First-principles data

RbRuF6 (R-3m) by vdW-DF2 → magnetization M 0.38 Bohr magnetons per atom
CHfN₃Nb₃ (P3m1) by DFT (r2SCAN) → formation enthalpy -1.27 eV atom⁻¹
BaBiHgNa (F-43m) by hybrid DFT (HSE06) → calculated E_g 1.08 eV
Hf4Zr (I4/m) by SevenNet-l3i5 (machine-learned potential) → lowest q = 0 optical phonon frequency ν_opt (minus sign if imaginary) 68.37 cm^-1
BaS2O6 (R3), on the lattice of CaS2O6 by optB88-vdW (remark: without LO-TO splitting) → top zone-centre optical mode 1151 cm^-1
AlC₂V₄Zn (P-6m2) by DFT-PBEsol → mean atomic volume 11.7 Å3/atom
As₃Ga₃InSb (Amm2), pressure: 0.5 GPa by SevenNet-l3i5 (machine-learned potential) → lowest q = 0 optical phonon frequency ν_opt (minus sign if imaginary) 51.48 cm^-1
NaCl-type CaTe, -2.4% (001) biaxial strain by PBEsol+D3(BJ) → elastic strain energy 14.73 meV/atom, average in-plane stress (tensile positive) -3.372 GPa